- Hf3S3Se2Te (Cm): HSE06+D3 theoretical bandgap 0.61 eV
- HfS4W (P2_1), (100) surface, film 16.9 angstroms in thickness: DFT-r2SCAN (remark: doubtful: it includes the strain energy of another functional's geometry) surface energy σ 0.60 J m⁻²